## AgCuInGaTe4 (space group I-4), electrons
r2SCAN with spin–orbit coupling results
remark: The undoped crystal's own electrons and holes change the coefficient by 10 μV/K or more up to 10¹⁸ per cm³ at 900 K, and the second set's often at heavier doping and lower temperature too. Those values hang on the gap, and on giving electrons and holes the same relaxation time. r2SCAN usually makes a gap too narrow. HSE06 gives these bands a gap of 0.90 eV
Seebeck coefficient S at T = 900 K and doping concentration 1e+18 cm⁻³: -235 uV/K
Seebeck coefficient S at T = 900 K and doping concentration 1e+19 cm⁻³: -200 uV/K
Seebeck coefficient S at T = 900 K and doping concentration 1e+20 cm⁻³: -141 uV/K

## Ba3YIrO6 (space group R-3c), electrons
r2SCAN with spin–orbit coupling results
highest power factor normalised by the relaxation time at 300 K: 14 ×10¹⁰ W/(m K² s)
highest power factor normalised by the relaxation time at 600 K: 35 ×10¹⁰ W/(m K² s)
highest power factor normalised by the relaxation time at 900 K: 44 ×10¹⁰ W/(m K² s)

## Fe4CoLa2Sr3O15 (space group R-3m, No. 166)
r2SCAN+U results
remark: has imaginary modes
largest imaginary phonon frequency: -109 cm^-1

## SrFeOS (space group P21/m)
r2SCAN and HSE06 results
static dielectric constant ε0: 17